Relaxed structures from a DFT study of Zr substituting for Ir at the Σ5 (310)[001] symmetric tilt grain boundary in CsCl-type IrAl

They can include metastable forms and reference structures, such as a clean host or a free molecule. Learned potentials proposed many of the starting structures, and made any amorphous part.

A slab (Al78Ir77Zr), relaxed in r2SCAN with the first 24 atoms held:
156
Lattice="8.9808 0 0 0 9.4666 0 0 0 38.58" pbc="T T F"
Al 1.499 7.913 16.852
Al 4.492 7.913 16.852
Al 7.486 7.913 16.852
Al 1.499 1.309 17.515
Al 4.492 1.309 17.515
Al 7.486 1.309 17.515
Ir 0.002 5.98 17.542
Ir 2.995 5.98 17.542
Ir 5.989 5.98 17.542
Al 1.499 4.112 18.808
Al 4.492 4.112 18.808
Al 7.486 4.112 18.808
Ir 0.002 9.014 18.815
Ir 2.995 9.014 18.815
Ir 5.989 9.014 18.815
Al 1.499 1.297 20.113
Al 4.492 1.297 20.113
Al 7.486 1.297 20.113
Ir 0.002 5.979 20.097
Ir 2.995 5.979 20.097
Ir 5.989 5.979 20.097
Al 1.499 7.908 20.777
Al 4.492 7.908 20.777
Al 7.486 7.908 20.777
Al 1.502 4.988 6.395
Al 4.545 5.083 6.448
Al 7.437 5.083 6.449
Zr 1.498 8.104 7.054
Ir 5.992 3.246 7.32
Ir 3.034 3.311 7.326
Ir 8.949 3.311 7.326
Al 4.505 1.315 7.997
Al 7.476 1.315 7.997
Al 1.5 1.475 8.11
Ir 0.012 6.213 8.085
Ir 2.987 6.214 8.085
Ir 5.99 6.157 8.176
Ir 0.011 9.018 9.037
Ir 2.99 9.018 9.035
Al 4.53 4.249 9.111
Al 7.452 4.249 9.111
Al 1.501 4.277 9.087
Ir 5.991 9.025 9.117
Al 1.5 7.097 10.015
Al 4.493 7.127 9.963
Al 7.487 7.127 9.963
Ir 3.008 2.329 10.084
Ir 5.991 2.344 10.095
Ir 8.975 2.329 10.085
Al 1.5 0.419 10.941
Al 4.517 0.428 10.961
Al 7.463 0.428 10.961
Ir 3.003 5.193 10.983
Ir 5.99 5.202 11.022
Ir 8.978 5.194 10.984
Al 1.5 3.269 11.918
Al 4.499 3.273 11.934
Al 7.482 3.273 11.933
Ir 3.002 8.002 11.936
Ir 8.977 8.002 11.936
Ir 5.989 7.989 11.963
Ir 0.003 1.356 12.902
Ir 2.996 1.356 12.902
Ir 5.99 1.355 12.915
Al 1.499 6.112 12.897
Al 4.491 6.112 12.904
Al 7.489 6.112 12.904
Ir 0.005 4.197 13.819
Ir 2.994 4.197 13.819
Ir 5.99 4.197 13.83
Al 1.499 8.908 13.825
Al 4.493 8.909 13.834
Al 7.486 8.909 13.834
Al 1.499 2.302 14.801
Al 4.491 2.305 14.806
Al 7.488 2.305 14.806
Ir 0.003 7.039 14.784
Ir 2.995 7.039 14.784
Ir 5.989 7.037 14.793
Ir 0.003 0.341 15.737
Ir 2.994 0.341 15.737
Ir 5.989 0.34 15.743
Al 1.499 5.128 15.732
Al 4.492 5.127 15.734
Al 7.487 5.127 15.734
Ir 0.006 3.209 16.713
Ir 2.993 3.209 16.713
Ir 5.99 3.208 16.716
Ir 0.001 3.203 20.902
Ir 2.995 3.203 20.902
Ir 5.99 3.203 20.903
Ir 0.002 0.333 21.893
Ir 2.995 0.332 21.89
Ir 5.989 0.332 21.889
Al 1.5 5.119 21.897
Al 4.492 5.12 21.898
Al 7.485 5.119 21.897
Al 1.498 2.298 22.811
Al 4.493 2.299 22.81
Al 7.487 2.298 22.811
Ir 0.002 7.028 22.847
Ir 2.995 7.029 22.854
Ir 5.989 7.029 22.854
Ir 0.002 4.186 23.796
Ir 2.995 4.183 23.792
Ir 5.99 4.183 23.793
Al 1.5 8.892 23.805
Al 4.492 8.892 23.806
Al 7.485 8.891 23.805
Ir 0.002 1.347 24.717
Ir 2.994 1.349 24.707
Ir 5.991 1.349 24.706
Al 1.499 6.097 24.735
Al 4.493 6.097 24.74
Al 7.486 6.098 24.735
Al 1.494 3.262 25.692
Al 4.493 3.262 25.691
Al 7.492 3.262 25.692
Ir 0.002 7.978 25.694
Ir 2.995 7.986 25.701
Ir 5.99 7.985 25.701
Al 1.498 0.427 26.649
Al 4.493 0.437 26.639
Al 7.488 0.427 26.649
Ir 0.002 5.154 26.627
Ir 2.991 5.151 26.608
Ir 5.995 5.151 26.609
Ir 2.985 2.344 27.538
Ir 6.001 2.344 27.538
Ir 0.003 2.348 27.561
Al 1.502 7.046 27.65
Al 4.493 7.04 27.653
Al 7.484 7.046 27.65
Ir 0.002 9.002 28.523
Ir 3.003 8.975 28.488
Ir 5.984 8.975 28.488
Al 1.463 4.301 28.631
Al 4.493 4.284 28.586
Al 7.523 4.301 28.631
Al 4.493 1.443 29.439
Al 1.476 1.37 29.507
Al 7.51 1.371 29.506
Ir 2.996 6.157 29.462
Ir 5.989 6.158 29.463
Ir 0.003 6.261 29.502
Ir 0.003 3.21 30.433
Ir 2.99 3.299 30.354
Ir 5.996 3.299 30.353
Al 1.559 8.004 30.493
Al 7.428 8.004 30.493
Al 4.492 7.88 30.567
Ir 3.039 0.418 31.228
Ir 5.947 0.419 31.227
Al 1.522 2.145 32.053
Al 7.465 2.145 32.053
Al 4.494 2.288 32.097

A slab (Al78Ir77Zr), relaxed in r2SCAN with the first 24 atoms held:
156
Lattice="8.9808 0 0 0 9.4666 0 0 0 38.58" pbc="T T F"
Al 1.499 7.913 16.852
Al 4.492 7.913 16.852
Al 7.486 7.913 16.852
Al 1.499 1.309 17.515
Al 4.492 1.309 17.515
Al 7.486 1.309 17.515
Ir 0.002 5.98 17.542
Ir 2.995 5.98 17.542
Ir 5.989 5.98 17.542
Al 1.499 4.112 18.808
Al 4.492 4.112 18.808
Al 7.486 4.112 18.808
Ir 0.002 9.014 18.815
Ir 2.995 9.014 18.815
Ir 5.989 9.014 18.815
Al 1.499 1.297 20.113
Al 4.492 1.297 20.113
Al 7.486 1.297 20.113
Ir 0.002 5.979 20.097
Ir 2.995 5.979 20.097
Ir 5.989 5.979 20.097
Al 1.499 7.908 20.777
Al 4.492 7.908 20.777
Al 7.486 7.908 20.777
Al 1.642 4.836 6.296
Al 7.345 4.836 6.298
Al 4.494 5.03 6.499
Ir 0.004 3.269 7.311
Ir 3.044 3.169 7.362
Ir 5.946 3.168 7.364
Zr 0.003 6.783 7.707
Al 4.494 1.194 8.006
Al 1.482 1.285 8.055
Al 7.506 1.284 8.055
Ir 2.859 6.114 8.123
Ir 6.127 6.115 8.122
Al 1.484 4.254 9.073
Al 4.494 4.262 9.106
Al 7.504 4.256 9.073
Ir 0.004 8.942 9.139
Ir 2.973 8.971 9.106
Ir 6.015 8.972 9.106
Al 4.493 7.088 9.886
Ir 0.004 2.344 10.088
Ir 2.996 2.324 10.095
Ir 5.993 2.324 10.096
Al 1.542 7.094 10.074
Al 7.445 7.094 10.075
Al 4.493 0.401 10.917
Al 1.524 0.428 10.958
Al 7.464 0.427 10.958
Ir 0.003 5.216 10.963
Ir 3.01 5.182 10.999
Ir 5.976 5.182 10.999
Al 4.493 3.249 11.927
Al 1.499 3.27 11.919
Al 7.487 3.27 11.919
Ir 0.003 8.016 11.969
Ir 3.011 7.988 11.972
Ir 5.974 7.988 11.972
Ir 3 1.348 12.913
Ir 5.986 1.348 12.913
Ir 0.003 1.358 12.903
Al 1.499 6.109 12.9
Al 4.493 6.102 12.901
Al 7.487 6.109 12.9
Ir 0.003 4.198 13.815
Ir 2.995 4.195 13.819
Ir 5.991 4.195 13.819
Al 1.504 8.909 13.836
Al 4.493 8.911 13.846
Al 7.482 8.909 13.836
Al 1.499 2.303 14.798
Al 4.493 2.305 14.804
Al 7.486 2.303 14.798
Ir 0.002 7.038 14.788
Ir 2.996 7.035 14.795
Ir 5.989 7.035 14.795
Ir 0.002 0.342 15.74
Ir 2.995 0.341 15.746
Ir 5.99 0.34 15.746
Al 1.499 5.127 15.731
Al 4.493 5.125 15.732
Al 7.487 5.127 15.731
Ir 0.003 3.21 16.71
Ir 2.995 3.209 16.712
Ir 5.992 3.209 16.712
Ir 0.002 3.203 20.901
Ir 2.996 3.203 20.903
Ir 5.989 3.203 20.903
Ir 0.002 0.331 21.889
Ir 2.995 0.331 21.89
Ir 5.989 0.331 21.889
Al 1.499 5.12 21.896
Al 4.492 5.121 21.896
Al 7.486 5.12 21.895
Al 1.499 2.296 22.81
Al 4.492 2.296 22.81
Al 7.486 2.296 22.81
Ir 0.002 7.029 22.852
Ir 2.996 7.03 22.853
Ir 5.989 7.03 22.853
Ir 0.002 4.183 23.788
Ir 2.995 4.183 23.788
Ir 5.989 4.183 23.788
Al 1.499 8.89 23.807
Al 4.492 8.89 23.807
Al 7.486 8.89 23.807
Ir 0.002 1.346 24.708
Ir 2.996 1.346 24.708
Ir 5.989 1.346 24.708
Al 1.499 6.098 24.734
Al 4.493 6.098 24.734
Al 7.486 6.098 24.734
Al 1.499 3.261 25.682
Al 4.493 3.261 25.682
Al 7.486 3.261 25.682
Ir 0.002 7.982 25.702
Ir 2.996 7.982 25.702
Ir 5.989 7.982 25.702
Ir 0.002 5.151 26.604
Ir 2.996 5.151 26.605
Ir 5.989 5.151 26.605
Al 1.499 0.422 26.65
Al 4.493 0.422 26.65
Al 7.487 0.422 26.65
Ir 0.003 2.34 27.536
Ir 2.996 2.34 27.536
Ir 5.99 2.34 27.536
Al 1.499 7.039 27.66
Al 4.493 7.039 27.66
Al 7.487 7.039 27.66
Ir 0.003 8.966 28.493
Ir 2.996 8.966 28.493
Ir 5.99 8.966 28.493
Al 1.499 4.286 28.591
Al 4.493 4.286 28.591
Al 7.486 4.286 28.591
Al 1.5 1.416 29.47
Al 4.493 1.416 29.47
Al 7.487 1.416 29.47
Ir 0.002 6.163 29.474
Ir 2.995 6.163 29.474
Ir 5.989 6.163 29.474
Ir 0.003 3.306 30.367
Ir 2.996 3.306 30.367
Ir 5.99 3.306 30.367
Al 1.5 7.923 30.558
Al 4.493 7.923 30.558
Al 7.487 7.923 30.558
Ir 0.004 0.408 31.242
Ir 2.997 0.408 31.242
Ir 5.991 0.408 31.242
Al 1.5 2.236 32.082
Al 4.494 2.236 32.082
Al 7.487 2.236 32.082

A slab (Al78Ir77Zr), relaxed in r2SCAN with the first 24 atoms held:
156
Lattice="8.9808 0 0 0 9.4666 0 0 0 38.58" pbc="T T F"
Al 1.499 7.913 16.852
Al 4.492 7.913 16.852
Al 7.486 7.913 16.852
Al 1.499 1.309 17.515
Al 4.492 1.309 17.515
Al 7.486 1.309 17.515
Ir 0.002 5.98 17.542
Ir 2.995 5.98 17.542
Ir 5.989 5.98 17.542
Al 1.499 4.112 18.808
Al 4.492 4.112 18.808
Al 7.486 4.112 18.808
Ir 0.002 9.014 18.815
Ir 2.995 9.014 18.815
Ir 5.989 9.014 18.815
Al 1.499 1.297 20.113
Al 4.492 1.297 20.113
Al 7.486 1.297 20.113
Ir 0.002 5.979 20.097
Ir 2.995 5.979 20.097
Ir 5.989 5.979 20.097
Al 1.499 7.908 20.777
Al 4.492 7.908 20.777
Al 7.486 7.908 20.777
Al 1.501 5.067 6.491
Al 4.495 5.067 6.491
Al 7.488 5.067 6.491
Ir 0.005 3.243 7.345
Ir 2.999 3.243 7.345
Ir 5.993 3.243 7.345
Al 1.5 1.298 8.037
Al 4.494 1.298 8.038
Al 7.488 1.298 8.038
Ir 0.003 6.148 8.192
Ir 2.997 6.148 8.191
Ir 5.991 6.148 8.192
Al 1.5 4.262 9.11
Al 4.494 4.262 9.11
Al 7.488 4.262 9.11
Ir 0.002 8.997 9.115
Ir 2.995 8.997 9.115
Ir 5.989 8.997 9.115
Al 1.5 7.114 9.977
Al 4.493 7.114 9.977
Al 7.487 7.114 9.977
Ir 0.003 2.338 10.098
Ir 2.997 2.338 10.098
Ir 5.991 2.338 10.098
Al 1.5 0.415 10.931
Al 4.493 0.415 10.931
Al 7.487 0.415 10.931
Ir 0.003 5.188 11.028
Ir 2.997 5.188 11.028
Ir 5.99 5.188 11.028
Al 1.5 3.264 11.93
Al 4.493 3.265 11.93
Al 7.487 3.264 11.93
Ir 0.003 7.991 11.965
Ir 2.996 7.991 11.965
Ir 5.99 7.991 11.965
Ir 0.002 1.347 12.907
Ir 2.996 1.347 12.907
Ir 5.99 1.347 12.907
Al 1.499 6.108 12.904
Al 4.493 6.108 12.904
Al 7.487 6.108 12.904
Ir 0.002 4.191 13.835
Ir 2.996 4.191 13.834
Ir 5.99 4.191 13.834
Al 1.499 8.907 13.831
Al 4.493 8.907 13.831
Al 7.486 8.907 13.831
Al 1.499 2.3 14.801
Al 4.493 2.3 14.801
Al 7.486 2.3 14.801
Ir 0.002 7.036 14.796
Ir 2.996 7.036 14.796
Ir 5.989 7.036 14.796
Ir 0.002 0.339 15.743
Ir 2.996 0.339 15.743
Ir 5.989 0.339 15.744
Al 1.499 5.124 15.733
Al 4.493 5.124 15.734
Al 7.486 5.124 15.734
Ir 0.002 3.208 16.717
Ir 2.997 3.208 16.716
Ir 5.989 3.208 16.716
Ir 0.002 3.203 20.91
Ir 2.994 3.202 20.907
Ir 5.99 3.202 20.907
Ir 0.002 0.33 21.892
Ir 2.995 0.329 21.889
Ir 5.989 0.329 21.89
Al 1.498 5.122 21.896
Al 4.492 5.121 21.894
Al 7.487 5.122 21.895
Al 1.497 2.294 22.811
Al 4.493 2.294 22.81
Al 7.488 2.294 22.81
Ir 0.002 7.029 22.86
Ir 2.994 7.029 22.855
Ir 5.991 7.03 22.855
Ir 0.002 4.19 23.806
Ir 2.994 4.187 23.794
Ir 5.992 4.187 23.794
Al 1.5 8.89 23.808
Al 4.493 8.889 23.807
Al 7.486 8.89 23.808
Ir 0.002 1.346 24.713
Ir 2.994 1.345 24.705
Ir 5.991 1.345 24.705
Al 1.498 6.098 24.739
Al 4.493 6.105 24.724
Al 7.487 6.098 24.74
Al 1.499 3.26 25.677
Al 4.493 3.266 25.672
Al 7.487 3.261 25.677
Ir 0.002 7.981 25.71
Ir 2.994 7.979 25.711
Ir 5.991 7.979 25.71
Al 4.493 0.415 26.62
Ir 3.012 5.163 26.611
Ir 5.974 5.163 26.611
Al 1.494 0.412 26.653
Al 7.493 0.412 26.653
Ir 0.003 5.172 26.663
Ir 0.003 2.316 27.541
Ir 3.009 2.33 27.522
Ir 5.978 2.33 27.522
Al 1.471 7.041 27.685
Al 4.493 7.034 27.689
Al 7.517 7.042 27.684
Al 1.547 4.205 28.483
Al 7.439 4.205 28.483
Ir 0.003 8.928 28.522
Ir 3.015 8.98 28.494
Ir 5.973 8.981 28.493
Al 4.494 4.33 28.626
Al 1.53 1.395 29.475
Al 7.457 1.395 29.475
Al 4.494 1.49 29.463
Ir 2.884 6.184 29.494
Ir 6.105 6.185 29.493
Zr 0.003 5.884 30.167
Ir 0.003 3.297 30.325
Ir 2.963 3.367 30.373
Ir 6.024 3.368 30.373
Al 4.494 7.951 30.561
Al 1.692 8.125 30.577
Al 7.296 8.126 30.576
Ir 0.004 0.399 31.27
Ir 3.076 0.537 31.282
Ir 5.912 0.538 31.283
Al 1.487 2.261 32.087
Al 7.501 2.261 32.087
Al 4.493 2.435 32.104
